DFT results

CrWO3F3 [R3] by r²SCAN+U => magnetization M 0.00 μB per atom
monoclinic RuOCl2·2H2O [C2/m] by r²SCAN+rVV10 => volume per atom 11.9 Å^3/atom